Calculated properties

## Rh3Ni3Ru2Al8 (space group P4/mmm, #123)
r2SCAN results
mean atomic volume: 12.7 A^3/atom

## Ru3Ni3Ge2Si2 (space group Cm, #8)
SevenNet-l3i5 (machine-learned potential) results
mean atomic volume: 14.3 A^3/atom